Computed values

Compound  Space group  Case  Theory  Remark  Result
monoclinic Cs₄Si₂AsP₃  Cm  -  r²SCAN  -  ΔE_f -0.62 eV per atom
Sr2Zn4InGaGe2  Amm2  -  r2SCAN+SOC  -  ΔE_f -0.42 eV per atom
monoclinic AuLaSO₂  P2₁  -1.2% biaxial strain in the (001) plane  GGA-PBEsol  without LO-TO splitting  ω_max(Γ) 574 cm⁻¹
monoclinic Al₄In₂AsPSb₄  Cm  -  PET-MAD-S 1.6 (machine-learned potential)  -  bulk modulus K 54 GPa
orthorhombic AlZnLa  Imm2  -  r²SCAN  -  minimum optical phonon frequency ω_min at the Γ point (imaginary modes negative) 69.05 cm⁻¹
orthorhombic Rh₂Cr  Immm  on the lattice of MoRh2  r²SCAN  doubtful  computed bandgap energy 0.00 eV
rhombohedral AgCaSCl  R3m  -  LDA  doubtful  orientationally averaged effective hole mass (harmonic average) 0.611 m_0
PbGe3Si2N8  R3m  -  r²SCAN  -  mass per unit volume 6.909 g/cc; mean nearest-neighbour (NN) spacing 1.893 Å; unit-cell parameter a 5.875 Å; cell length c 14.31 Å; mean bond length between the Pb site and its 4 nearest neighbours 2.055 Å
tetragonal Pd₂VMg  P4/mmm  -  PET-OMAD-S (machine-learned potential)  -  atomic volume 14.5 Å³ per atom
SrIn2I4  C2/m  at 1 GPa  GGA-PBEsol  -  atomic volume 38.2 Å³ per atom
monoclinic CdMgSeS  Cc  -  GGA-PBEsol  -  bulk modulus K 54 GPa
monoclinic ZnCu₂SiSTe₃  Cm  -  HSE06  -  unit-cell parameter a 8.165 Å; unit-cell parameter b 8.282 Å; cell length c 7.041 Å; mass per unit volume 5.379 g/cc; mean nearest-neighbour (NN) spacing 2.376 Å; lattice parameter β (conventional cell) 124.5 °